Simulation summary

rock salt SnSe by LDA (remark: doubtful) → energy per atom referenced to the Pnma structure -6.40 meV/atom, Voigt–Reuss–Hill shear modulus 36.13 GPa, Young's modulus (Voigt–Reuss–Hill average) 90.20 GPa, ν_H 0.248, aggregate compressional wave velocity V_P 4.105 km s⁻¹, polycrystalline shear wave velocity 2.376 km s⁻¹ [measured: SnSe (Pnma): Young's modulus 26.4 GPa (ultrasonic pulse echo), transverse speed of sound 1250 m/s (ultrasonic pulse echo); SnSe (α, Pnma): shear modulus 16 GPa, Poisson's ratio 0.22, longitudinal speed of sound 2717 m/s, or 2.717 km/s]
MoO3 in #63 by LDA → energy per atom referenced to the Pnma structure 11.55 meV/atom
BaCl2 in #164 by r2SCAN+rVV10 (remark: doubtful: it includes the strain energy of another functional's geometry) → energy per atom referenced to the Pnma structure 179.7 meV/atom
MnO2 in #58 by LDA (remark: not the ground state; doubtful: it includes the strain energy of another functional's geometry) → energy per atom referenced to the Pnma structure -23.56 meV/atom